Simulation summary

r²SCAN+rVV10 shifted to the HSE06 gap run on rhombohedral Na3GdI3Br3 (space group R3) finished: zero-frequency electronic refractive index = 1.78, ion-clamped dielectric constant = 3.17, real refractive index (589 nm) = 1.81, zero-frequency electronic birefringence Δn(0) = 0.003, birefringence Δn at 589 nm = 0.004, reciprocal dispersive power = 33
r²SCAN shifted to the HSE06 gap run on monoclinic Tm2Te4O11 (space group C2/c) finished: zero-frequency electronic refractive index = 2.09, ion-clamped dielectric constant = 4.38, real refractive index (589 nm) = 2.15, zero-frequency electronic birefringence Δn(0) = 0.238, birefringence Δn at 589 nm = 0.265, reciprocal dispersive power = 27
r²SCAN+rVV10 shifted to the HSE06 gap run on monoclinic C17H14AgClN2O5 (space group P2_1/m) finished: zero-frequency electronic refractive index = 1.89, ion-clamped dielectric constant = 3.56, real refractive index (589 nm) = 2.00, zero-frequency electronic birefringence Δn(0) = 0.742, birefringence Δn at 589 nm = 0.957, direct absorption edge (α = 1 μm⁻¹) = 2.76 eV
r²SCAN+U shifted to the HSE06 gap run on monoclinic BaFe4InO7 (space group P2_1) finished: zero-frequency electronic refractive index = 2.13, ion-clamped dielectric constant = 4.52, real refractive index (589 nm) = 2.38, zero-frequency electronic birefringence Δn(0) = 0.049, birefringence Δn at 589 nm = 0.237, direct absorption edge (α = 1 μm⁻¹) = 2.16 eV
r²SCAN+rVV10 shifted to the HSE06 gap run on monoclinic K2Ge3Te5 (space group C2/m) finished: zero-frequency electronic refractive index = 4.03, ion-clamped dielectric constant = 16.2, real refractive index (589 nm) = 2.90, zero-frequency electronic birefringence Δn(0) = 2.269, birefringence Δn at 589 nm = 1.173, direct absorption edge (α = 1 μm⁻¹) = 0.40 eV
r²SCAN shifted to the HSE06 gap run on CdAl4As4S (space group R3m) finished: zero-frequency electronic refractive index = 2.74, ion-clamped dielectric constant = 7.49, real refractive index (589 nm) = 2.98, zero-frequency electronic birefringence Δn(0) = 0.023, birefringence Δn at 589 nm = 0.037, direct absorption edge (α = 1 μm⁻¹) = 2.56 eV
r²SCAN+U shifted to the HSE06 gap run on tetragonal Sr2CrF6 (space group P4_2/mnm) finished: zero-frequency electronic refractive index = 1.44, ion-clamped dielectric constant = 2.08, real refractive index (589 nm) = 1.45, zero-frequency electronic birefringence Δn(0) = 0.012, birefringence Δn at 589 nm = 0.013, reciprocal dispersive power = 74
r²SCAN+rVV10 shifted to the HSE06 gap run on monoclinic C10H24BrN2NaO5 (space group C2) finished: zero-frequency electronic refractive index = 1.61, ion-clamped dielectric constant = 2.59, real refractive index (589 nm) = 1.62, zero-frequency electronic birefringence Δn(0) = 0.033, birefringence Δn at 589 nm = 0.035, reciprocal dispersive power = 53
r²SCAN+U shifted to the HSE06 gap run on NiP5O14 (space group P21/c) finished: zero-frequency electronic refractive index = 2.15, ion-clamped dielectric constant = 4.62, real refractive index (589 nm) = 1.46, zero-frequency electronic birefringence Δn(0) = 0.558, birefringence Δn at 589 nm = 0.305, direct absorption edge (α = 1 μm⁻¹) = 0.89 eV
r²SCAN shifted to the HSE06 gap run on tetragonal Ca4BiAsO (space group I4mm) finished: zero-frequency electronic refractive index = 2.74, ion-clamped dielectric constant = 7.52, real refractive index (589 nm) = 3.25, zero-frequency electronic birefringence Δn(0) = 0.062, birefringence Δn at 589 nm = 0.284, direct absorption edge (α = 1 μm⁻¹) = 1.94 eV
r²SCAN shifted to the HSE06 gap run on monoclinic K2UB2O7 (space group C2/c) finished: zero-frequency electronic refractive index = 1.70, ion-clamped dielectric constant = 2.88, real refractive index (589 nm) = 1.72, zero-frequency electronic birefringence Δn(0) = 0.071, birefringence Δn at 589 nm = 0.070, reciprocal dispersive power = 37
r²SCAN+rVV10 shifted to the HSE06 gap run on monoclinic C5H5NO3S (space group P2_1/c) finished: zero-frequency electronic refractive index = 1.76, ion-clamped dielectric constant = 3.11, real refractive index (589 nm) = 1.80, zero-frequency electronic birefringence Δn(0) = 0.228, birefringence Δn at 589 nm = 0.252, reciprocal dispersive power = 29